Calculated properties

Ba6Sr2NiRh (Fm-3m) | DFT-r2SCAN | EFG tensor eigenvalue V_zz for Rh 0.00 ×10²¹ V/m²